Computed values

We ran r2SCAN on Ti3Zn4Al5 [Pmmm] (spin-orbit: if heavy) and found that its phonon-limited resistivity at 300 K along the best direction in r2SCAN, with any correction for spin-orbit coupling is 7.90 μΩ cm, its ratio of the highest to the lowest resistivity by direction in r2SCAN, with any correction for spin-orbit coupling is 1.44, its phonon-limited resistivity at 77 K by Ziman's formula is 0.78 μΩ cm, its rise of the phonon-limited resistivity with temperature at 300 K in r2SCAN, with any correction for spin-orbit coupling is 0.404 % per K, its Drude lifetime of the electrons at 300 K in r2SCAN, with any correction for spin-orbit coupling is 24.6 fs and its plasma energy in r2SCAN, with any correction for spin-orbit coupling is 4.70 eV.